Q: What does SevenNet-l3i5 (machine-learned potential) give for the neutral O self-interstitial in PbZr3O4F6 [Fm-3m, no. 225] (relative to the pure elements, supercell of 28 atoms)?
A: The E_form is 3.4 eV.

Task: estimate the revPBE result for a neutral Zn monovacancy (site 3 of 5) in MgZn5O6 [P3m1, no. 156] (relative to the pure elements, supercell of 36 atoms) (remark: doubtful: it includes the strain energy of another functional's geometry).
Answer: E_form 5.2 eV

Q: What does MACE-MPA-0 (machine-learned potential) give for the neutral C self-interstitial in CaC2-type LaC2 (C-rich environment, 24 atoms per supercell)?
A: The E_form is 1.2 eV.

Task: estimate the PBE result for a neutral Co monovacancy in fluorite-type CoSi2 [Fm-3m, no. 225] (Si-rich environment, 24 atoms per supercell).
Answer: E_form 1.1 eV

Q: What does PET-OMat-S (machine-learned potential) give for a neutral Mo antisite on the Ti site in TiMoC2 [R-3m, no. 166] (relative to the pure elements, supercell of 28 atoms)?
A: The E_form is 2.4 eV.

Q: What does PBE+D3 give for a neutral Au monovacancy in Li3Au [Fm-3m, no. 225] (Au-rich environment, 32 atoms per supercell) (remark: doubtful: it includes the strain energy of another functional's geometry)?
A: The E_form is 2.2 eV.

Q: What does PBE+D3(BJ) give for a neutral Mo monovacancy in WMoO2S2 [P-6m2, no. 187] (relative to the pure elements, supercell of 24 atoms)?
A: The E_form is 4.2 eV.

Task: estimate the MACE-MPA-0 (machine-learned potential) result for a neutral Si vacancy (site 4 of 5) in SnSi5Ge6 [Cm] (36-atom cell, from the pure elements).
Answer: E_form 2.1 eV

Q: What does PET-OMat-S+D3(BJ) (machine-learned potential) give for the neutral Ga self-interstitial in Ga2TeSe [P63mc, no. 186] (relative to the pure elements, supercell of 32 atoms)?
A: The E_form is 0.8 eV.

Task: estimate the r²SCAN+rVV10 result for a neutral S-on-Mo antisite (site 4 of 4) in Mo4SSeTe6 [P3m1] (36-atom cell, from the pure elements).
Answer: E_form 4.5 eV

Q: What does SevenNet-0 (machine-learned potential) give for a neutral In monovacancy in a sheet of InSbSe3 (relative to the pure elements, supercell of 35 atoms)?
A: The E_form is 2.2 eV.

Task: estimate the PBEsol result for a neutral Ca monovacancy in CaPbF4 [R-3m, no. 166] (-1% biaxial strain in the (0001) plane (cubic {111}), 24-atom supercell, referenced to the pure elements).
Answer: E_form 10.0 eV

Q: What does PBE give for a neutral H interstitial in Sn3SiO8 [Cmmm] (24-atom cell, from the pure elements)?
A: The E_form is 0.8 eV.

Task: estimate the PBEsol result for a neutral Ga-on-In antisite (next to 2 As and 2 P) in In2Ga4P5As [Pm] (24-atom cell, from the pure elements).
Answer: E_form -0.5 eV

Q: What does PBEsol give for a neutral Hf monovacancy (site 3 of 3) in TiHf3NbC5 [Cm, no. 8] (relative to the pure elements, supercell of 30 atoms)?
A: The E_form is 9.4 eV.

Q: What does MACE-MPA-0 (machine-learned potential) give for a neutral Si antisite on the Ge site in Ge3Si3N8 [P-6, no. 174] (relative to the pure elements, supercell of 28 atoms)?
A: The E_form is -2.4 eV.

Q: What does LDA give for a neutral S interstitial in Sb6SSe4Te4 [Cm] (30-atom cell, from the pure elements) (remark: doubtful: it includes the strain energy of another functional's geometry)?
A: The E_form is 0.8 eV.

Q: What does PBEsol give for a neutral Al vacancy (site 1 of 2) in InGa3Al2N6 [P3m1] (36-atom cell, from the pure elements) (remark: doubtful)?
A: The E_form is 9.0 eV.

Task: estimate the PET-MAD-S 1.6 (machine-learned potential) result for a neutral Ru antisite on the Ti site in Ti2TaRu3 [P4/mmm, no. 123] (relative to the pure elements, supercell of 24 atoms).
Answer: E_form 2.4 eV

Q: What does PBEsol give for a neutral vanadium monovacancy in MgV2O6 [C2/m, no. 12] (relative to the pure elements, supercell of 27 atoms) (remark: doubtful: it includes the strain energy of another functional's geometry)?
A: The E_form is 11.0 eV.

Q: What does revPBE give for a neutral Pd monovacancy (14-fold site) in Pd3AuSn2 [P-3m1, no. 164] (relative to the pure elements, supercell of 36 atoms) (remark: doubtful: it includes the strain energy of another functional's geometry)?
A: The E_form is 0.4 eV.

Task: estimate the r²SCAN+D4 result for a neutral Li antisite on the Au site in LiAuI4 [P21/c, no. 14] (relative to the pure elements, supercell of 24 atoms) (remark: doubtful: it includes the strain energy of another functional's geometry).
Answer: E_form -1.4 eV

Task: estimate the MACE-MPA-0+D3(BJ) (machine-learned potential) result for a neutral O monovacancy (next to 1 Mg, 2 Si and 1 Zn) in MgZnSiO4 [Imma, no. 74] (relative to the pure elements, supercell of 28 atoms).
Answer: E_form 6.7 eV

Q: What does PBEsol give for a neutral N antisite on the C site in HfNbCN [R3m, no. 160] (relative to the pure elements, supercell of 28 atoms)?
A: The E_form is -1.5 eV.

Task: estimate the TPSS result for a neutral Au vacancy in delta-AuSn [P63/mmc] (32-atom cell, Au-rich) (remark: doubtful: it includes the strain energy of another functional's geometry).
Answer: E_form 0.4 eV

Task: estimate the PBEsol result for neutral interstitial Li in Sn2Ge3SiN8 [C2/m, no. 12] (relative to the pure elements, supercell of 28 atoms).
Answer: E_form 1.4 eV

Q: What does PBE give for a neutral Ge antisite on the Cd site in stannite Cu2CdGeSe4 (relative to the pure elements, supercell of 32 atoms)?
A: The E_form is 1.4 eV.

Q: What does r2SCAN give for a neutral Si interstitial in Sr3CaSi8 [R32] (24-atom cell, from the pure elements)?
A: The E_form is 2.5 eV.

Q: What does PET-OMat-S (machine-learned potential) give for a neutral Hf monovacancy in C49 HfGe2 (Hf-rich environment, 30 atoms per supercell)?
A: The E_form is 2.5 eV.

Q: What does LDA give for the neutral H self-interstitial in H2MnO2 [C2/m, no. 12] (relative to the pure elements, supercell of 30 atoms) (remark: doubtful: it includes the strain energy of another functional's geometry)?
A: The E_form is 1.8 eV.

Q: What does LDA give for a neutral Sc monovacancy in ScNbB2 [Pmc21, no. 26] (relative to the pure elements, supercell of 32 atoms) (remark: doubtful: it includes the strain energy of another functional's geometry)?
A: The E_form is 5.0 eV.

Task: estimate the PBEsol result for a neutral Si vacancy (site 3 of 5) in Si5C3 [Pm] (32-atom cell, Si-rich).
Answer: E_form -0.1 eV